Calculated properties

| formula | case | functional | remark | result |
|---|---|---|---|---|
| an O vacancy near the interface of amorphous La2O3 on amorphous HfO2 | 5.2 Å into the amorphous HfO2 from interface 2, at a site bonded to 3 Hf | hybrid DFT (HSE06) | one site in one model | net spin moment (charge state -2) 2 μB; shortest distance across the vacancy, Hf-Hf (charge state -2) 3.07 Å; largest Hirshfeld spin of one atom, on Hf (charge state -2) 0.53 μB |
| amorphous HfO2 on amorphous InGaZn4O7 | Zn atom (bonded to 2 O at 2.07 to 2.19 Å and 1 Hf at 3.23 Å; 1.7 Å from the defect's centre; 1.9 Å into the amorphous HfO2 from the interface) at an O vacancy (charge 0; 3.1 Å into the amorphous HfO2 from the interface) in a stack | r2SCAN ΔSCF on HSE06 geometries | atoms' shifts narrowly missed their lab check; one small model of the interface; includes a wider rearrangement of the stack | core-level Zn 2p binding-energy shift (relative to the same atom without the defect) -0.49 eV |
| dimerized Ge(100) (2×1) fully covered by OH/H pairs, one per dimer, with the OH groups in line along one side of the row | Si atom (in Cl5Si2; bonded to 3 Cl and Si) of the adsorbed product of the step O-H* + Si2Cl6 → O-Si(SiCl3)Cl2* + HCl (SiCl3 = trichlorosilyl), coverage 0.78 × 10¹⁴ cm⁻² | r2SCAN+rVV10 | the product may have lower forms | shortest bond length Si-Cl 2.03 Å; longest bond length Si-Cl 2.06 Å; bond length Si-Si 2.32 Å; height above the adsorbate-free surface's top heavy atom 2.7 Å |
| pristine Co(0001) | Co atom (in C11H10Co2O5; bonded to 4 C, and to 4 Co of the surface) of the adsorbed product of the step CCTBA → CO* + C11H10Co2O5* (CCTBA dissociates at its Co-C bond), coverage 1.19 × 10¹⁴ cm⁻² | r2SCAN ΔSCF on r2SCAN+rVV10 geometries | its lab check passed, but had no case like this; the product may have lower forms; about the mean of a spin-split line; less sure for a transition metal in a compound | core-level Co 2p3/2 binding-energy shift (relative to the substrate's own line) 0.56 eV; initial-state part of the Co 2p3/2 shift (relative to the substrate's own line) 0.06 eV; final-state (screening) part of the Co 2p3/2 shift (relative to the substrate's own line) 0.50 eV |
| CaTiO3 (perovskite, 8 f.u.) with 1 In-for-Ti and 1 Nb-for-Ti substitutions | most favorable arrangement found, cell and ions relaxed, space group P1, referred to pseudo-cubic axes a ≤ b ≤ c | r2SCAN+rVV10 | not checked against measurements; the cell is polar, so this may be a frozen ferroelectric's response; includes local shifts around the defects | ionic polarization from formal charges 9.3 μC/cm² |
| the gas-phase dissociative ionization e⁻ + MoCpMe(CO) → MoCp(CO) + CH3⁺ + 2 e⁻ | - | CCSD(T)//ωB97X-D3(BJ) | not checked against measurements; some of this molecule's thresholds have a large triples correction; a ground state's spin is unsure | thermochemical threshold energy at 0 K 12.21 eV |
| Si3Ge (P-4m2) with N on 2.08% of the Ge sites (2.5×10²⁰ cm⁻³) | ordered alloy, periodic array of neutral dopants, at the undoped r2SCAN lattice, site symmetry m, no spin-orbit coupling | TASK on r2SCAN geometries | not checked against measurements; another form is close in energy, and other methods may prefer it; one dopant per cell can't show mixed charge states | number of free carriers per dopant in the host's bands 0.00 |
| the reaction SiCl2* → SiCl* + Cl* on Si-terminated Mo3Si(110) precovered with 14.8 N per nm² | 1.35 nm² cell | rev-vdW-DF2 | the layer has a lower arrangement that the search missed; the surface itself rearranges; may include a further rebuilding of the surface | Cl-Si distance in the transition state (breaking bond) 2.70 Å; magnitude of the transition state's imaginary frequency (rigid slab) 120 cm-1; net Bader charge on the adsorbate in the transition state -0.35 e; zero-point correction to the forward barrier -0.02 eV |
| a-Ga2O3 | O atom (bonded to 3 Ga; 3.38 Å from the defect) at an O vacancy with one H 3.0 Å away (charge -1; as H on metal; the missing O was bonded to 3 Ga; the metals nearest to the vacant site are Ga at 1.5 Å, Ga at 1.8 Å, Ga at 2.3 Å, Ga at 3.2 Å and Ga at 3.5 Å) | DFT (r2SCAN) | such values missed their lab check; a learned potential made the glass; metals trap two of the electrons | quadrupole coupling C_Q of ¹⁷O 5.71 MHz; field-gradient asymmetry η 0.27 |
| monoclinic ZrO2 | Ta_Zr-N_O, charge +1, spin 1/2, on the O site with 3 Zr at a mean 2.09 Å, about C1 symmetry, nucleus: O with 3 Zr at 2.03 to 2.18 Å, 2.81 Å from the atom with the most spin | PBEsol on HSE06 geometries | this charge is never the stable one | isotropic ¹⁷O hyperfine coupling a -7.63 MHz; axial ¹⁷O hyperfine coupling b (A∥ = a + 2b) -6.39 MHz; quadrupole coupling eQVzz/h of ¹⁷O -0.90 MHz; net spin on the atom (in its Voronoi cell) 0.040 electrons |
| wet-etch step in which aqueous HF2⁻ and NH4⁺ together break the Ge-Si bond of the SiGe model Ge(SiH3)2(OH)-SiH3 | adduct-free direct pathway, 1 M etchant as a preformed complex, 3 added explicit waters | B3LYP-D4/C-PCM | this method missed its lab check; ωB97M-V's barriers for Ge and SiGe are far above those from measured etch rates | Gibbs energy rise at 25 °C (between the two points that set ωB97M-V's barrier) 161.8 kJ/mol |
| bilayer model 2 of a-SiO2 on top of a-InGaZnO4 | added Sn atom (bonded to 5 O at 1.98 to 2.28 Å and 1 F at 2.10 Å; 4.1 Å into the amorphous InGaZnO4 from the interface) at Sn on Ga's site with added F (charge 0; 5.0 Å into the amorphous InGaZnO4 from the interface) in a stack | PBEsol ΔSCF on HSE06 geometries | atoms' shifts narrowly missed their lab check; one small model of the interface | core-level Sn 3d5/2 binding energy (from the valence band maximum of amorphous InGaZnO4, calibrated to one measured line) 485.35 eV |